Computed values

| formula | symmetry | functional | E_f [eV per atom] |
|---|---|---|---|
| Cu₂ZnTiS₄ | Pmn2₁, No. 31 | r²SCAN | -0.9 |